Within HISS, a molecule of O$_{2}$ occupying an interstice in an amorphous oxide of In and Zn in the atomic ratio 2:1 (adjacent to a void, where the charge 0 state is a triplet O$_{2}$ molecule with one O bound to In (2.56 Å) and one bound to no metal) (remark: a learned potential made the glass; not checked against measurements, and a related check on crystals missed; one site in one model) is found to have an effective Hubbard correlation energy U of the defect of -0.17 eV.
oxygen interstitial (O_i) in a-In-Ga-Zn-O with In:Ga:Zn = 4:1:1 (at a site where it rests at charge 0 as a peroxide ion, with O bonded to In at 2.32 Å, In at 2.35 Å, Zn at 2.49 Å, and O bonded to In at 2.24 Å, In at 2.27 Å, In at 2.62 Å) was studied in DD-PBE0 (remark: a learned potential made the glass; not checked against measurements, and a related check on crystals missed; a single hole may be bound too weakly; one site in one model; includes a lasting rearrangement of the glass), where its effective Hubbard correlation energy U of the defect equals -0.92 eV.
oxygen interstitial (O_i) in a-In-Ga-Zn-O with In:Ga:Zn = 1:2:1 (at a site where it rests at charge 0 as a peroxide ion, with O bonded to Ga at 1.93 Å, Zn at 2.11 Å, and O bonded to Ga at 1.93 Å, In at 2.23 Å) was studied in DD-PBE0 (remark: a learned potential made the glass; not checked against measurements, and a related check on crystals missed; a single hole may be bound too weakly; one site in one model), where its effective Hubbard correlation energy U of the defect equals -0.27 eV.
an O vacancy near the interface of amorphous HfO2 on amorphous InGa3Zn2O8 (6.3 Å into the amorphous InGa3Zn2O8 from interface 1, at a site bonded to 2 Ga + 1 In) was studied in TASK (remark: one site in one model; a nearby site is lower; a lower state of another sort isn't counted; a lower structure may be missing; the same calculation in HSE06 missed its lab check), where its Hubbard U of the defect level, U_eff, with q = +1 as the middle charge state equals -1.23 eV.
an interstitial O$_{2}$ molecule in amorphous In-Ga-Zn oxide (In:Ga:Zn = 5:1:3) (at a site beside a void where it rests at charge 0 as a triplet O2 molecule, with O bonded to Zn at 2.47 Å, In at 2.64 Å, and O bonded to Zn at 2.40 Å) was studied in HSE06 (relaxed in HSE06) (remark: a learned potential made the glass; not checked against measurements, and a related check on crystals missed; one site in one model; includes a lasting rearrangement of the glass), where its effective Hubbard correlation energy U of the defect equals 0.61 eV.
Within HSE, O-site N in amorphous Ga-Zn mixed oxide ([Ga]:[Zn] = 1:1) (at the oxygen site bound to gallium at 1.83 and 1.88 Å and to zinc at 1.99 Å before defect formation) (remark: a learned potential made the glass; not checked against measurements, and a related check on crystals missed; a single hole may be bound too weakly; one site in one model) is found to have an effective Hubbard correlation energy U of the defect of 0.23 eV.
O-site N in amorphous In-Zn mixed oxide ([In]:[Zn] = 5:1) (at the oxygen site bound to zinc at 1.86 and 1.98 Å and to indium at 2.04 Å before defect formation) was studied in HSE06 (relaxed in HSE06) (remark: a learned potential made the glass; not checked against measurements, and a related check on crystals missed; one site in one model), where its effective Hubbard correlation energy U of the defect equals 0.71 eV.
N_O in low-density a-InGaZnO$_{4}$ (5.53 g/cm³) (O site with Zn–O = 1.98 Å and In–O = 2.15, 2.40, 2.40 Å before defect formation) was studied in HSE (remark: a learned potential made the glass; not checked against measurements, and a related check on crystals missed; a single hole may be bound too weakly; one site in one model), where its effective Hubbard correlation energy U of the defect equals -0.62 eV.